Simulation summary

## conversion of H$_2$O$_2$ and HfF$_3$(NH$_2$) to NH$_3$ and HfF$_3$(OOH) in an aqueous medium, undissociated species, c = 1 mol/L, pure H2O as implicit solvent only
ωB97M-V/C-PCM//B3LYP-D4 results
remark: checked against only a few measurements
Gibbs energy of reaction at 25 °C: -70.3 kJ/mol

## the aqueous reaction Br2 + Se(GeH3)(GeH2OH) → SeBr(GeH3) + GeH2Br(OH), undissociated molecules at 1 mol/L in pure water, no explicit solvent
ωB97M-V/SMD//B3LYP-D4 results
remark: checked against only a few measurements
Gibbs energy of reaction at 25 °C: -102.0 kJ/mol
electronic energy of reaction: -97.3 kJ/mol

## the aqueous reaction H2O + SiF(OH)(GeH3)2 → SiF(OH)2(GeH3) + GeH4, undissociated molecules at 1 mol/L in pure water, no explicit solvent
ωB97M-V/SMD//B3LYP-D4 results
remark: checked against only a few measurements
Gibbs energy of reaction at 25 °C: -112.3 kJ/mol
electronic energy of reaction: -95.5 kJ/mol

## the aqueous reaction NH2OH + H16Si10 (SMILES [SiH2]1[SiH]2[SiH2][SiH]3[SiH2][SiH]1[SiH2][SiH]([SiH2]2)[SiH2]3) → H17NOSi10 (SMILES NO[Si]12[SiH2][SiH]3[SiH2][SiH]([SiH2][SiH]([SiH2]3)[SiH2]1)[SiH2]2) + H2, undissociated molecules at 1 mol/L in pure water, no explicit solvent
r2SCAN-D4/SMD//B3LYP-D4 results
remark: checked against only a few measurements
Gibbs energy of reaction at 25 °C: -35.6 kJ/mol

## SiF$_3$(SiH(SiH$_3$)$_2$) + H$_2$O → SiF$_3$(OH) + SiH$_2$(SiH$_3$)$_2$ (in water), undissociated species, c = 1 mol/L, pure H2O as implicit solvent only
PBE0-D3(BJ)/SMD//B3LYP-D4 results
remark: checked against only a few measurements
Gibbs energy of reaction at 25 °C: -94.4 kJ/mol

## aqueous reaction HF + H10F2N4Si4 (SMILES F[Si]1(F)N[SiH2]N[SiH2]N[SiH2]N1) → SiF3(NHSiH2NHSiH2NHSiH2NH2), undissociated species, c = 1 mol/L, pure H2O as implicit solvent only
ωB97M-V/C-PCM//B3LYP-D4 results
remark: checked against only a few measurements
Gibbs energy of reaction at 25 °C: -30.2 kJ/mol

## the aqueous reaction H2O2 + GeF2(OH)(OSiH3) → GeF2(OH)(OOH) + SiH3(OH), undissociated molecules at 1 mol/L in pure water, no explicit solvent
LC-ωPBE-D3(BJ)/SMD//B3LYP-D4 results
remark: checked against only a few measurements
Gibbs energy of reaction at 25 °C: 30.2 kJ/mol

## conversion of H$_2$O and GeH(GeH$_3$)(SiH$_3$)$_2$ to H$_2$ and Ge(OH)(GeH$_3$)(SiH$_3$)$_2$ in an aqueous medium, undissociated species, c = 1 mol/L, pure H2O as implicit solvent only
PBE0-D3(BJ)/SMD//B3LYP-D4 results
remark: checked against only a few measurements
Gibbs energy of reaction at 25 °C: 18.9 kJ/mol

## conversion of NH$_2$OH and SiH$_3$(GeH$_3$) to GeH$_3$(ONH$_2$) and SiH$_4$ in an aqueous medium, undissociated species, c = 1 mol/L, pure H2O as implicit solvent only
LC-ωPBE-D3(BJ)/SMD//B3LYP-D4 results
remark: checked against only a few measurements
Gibbs energy of reaction at 25 °C: 5.7 kJ/mol

## conversion of CH$_3$C(O)OOH and GeF(OH)(SiH$_3$)$_2$ to CH$_3$COOH and GeF(OH)(SiH$_3$)(OSiH$_3$) in an aqueous medium, undissociated species, c = 1 mol/L, pure H2O as implicit solvent only
LC-ωPBE-D3(BJ)/SMD//B3LYP-D4 results
remark: checked against only a few measurements
Gibbs energy of reaction at 25 °C: -453.3 kJ/mol

## conversion of HOCl and Ge(OH)(SiH$_3$)$_3$ to HCl and Ge(OH)(SiH$_3$)$_2$(OSiH$_3$) in an aqueous medium, undissociated species, c = 1 mol/L, pure H2O as implicit solvent only
PBE0-D3(BJ)/SMD//B3LYP-D4 results
remark: checked against only a few measurements
Gibbs energy of reaction at 25 °C: -334.2 kJ/mol

## the aqueous reaction HF + SiF3(NHSiF3) → SiF4 + SiF3(NH2), undissociated molecules at 1 mol/L in pure water, no explicit solvent
ωB97M-V/SMD//B3LYP-D4 results
remark: checked against only a few measurements; the continuum hydrates HF too weakly
Gibbs energy of reaction at 25 °C: -63.9 kJ/mol
electronic energy of reaction: -53.8 kJ/mol

## conversion of H$_3$PO$_4$ and Ge(OH)$_3$(NHGeF$_3$) to P(O)(OH)$_2$(OGeF$_3$) and Ge(OH)$_3$(NH$_2$) in an aqueous medium, undissociated species, c = 1 mol/L, pure H2O as implicit solvent only
DLPNO-CCSD(T)/CBS//B3LYP-D4 plus ωB97M-V/SMD solvation results
remark: checked against only a few measurements
Gibbs energy of reaction at 25 °C: 21.1 kJ/mol

## the aqueous reaction S(O)2(OH)(OOH) + SiH3(GeH3) → H2SO4 + SiH3(OGeH3), undissociated molecules at 1 mol/L in pure water, no explicit solvent
ωB97M-V/C-PCM//B3LYP-D4 results
remark: checked against only a few measurements
Gibbs energy of reaction at 25 °C: -445.6 kJ/mol

## conversion of H$_2$O and Zn(OH)(TeH)(H$_2$O)$_2$ to Zn(OH)$_2$(H$_2$O)$_2$ and TeH$_2$ in an aqueous medium, undissociated species, c = 1 mol/L, pure H2O as implicit solvent only
ωB97M-V/C-PCM//B3LYP-D4 results
remark: checked against only a few measurements
Gibbs energy of reaction at 25 °C: 78.6 kJ/mol

## the aqueous reaction HF + SiF3(SbH2) → SiF4 + SbH3, undissociated molecules at 1 mol/L in pure water, no explicit solvent
DLPNO-CCSD(T)/CBS//B3LYP-D4 plus ωB97M-V/SMD solvation results
remark: checked against only a few measurements; the continuum hydrates HF too weakly
Gibbs energy of reaction at 25 °C: -99.7 kJ/mol

## aqueous reaction step H$_2$O$_2$ + Si(OH)$_3$(Si(GeH$_3$)$_3$) → H$_2$O + Si(OH)$_3$(OSi(GeH$_3$)$_3$), undissociated species, c = 1 mol/L, pure H2O as implicit solvent only
ωB97M-V/SMD//B3LYP-D4 results
remark: checked against only a few measurements
Gibbs energy of reaction at 25 °C: -515.1 kJ/mol
electronic energy of reaction: -529.7 kJ/mol